[TASK] orthorhombic LiNd2O3H (Immm): largest spin moment on one atom = 2.876 μB